DFT results

Crystal & Symmetry & Method & Formation energy from the elements [eV per atom] \\
\hline
CaMnC & P4/nmm & r²SCAN+rVV10 & -0.1 \\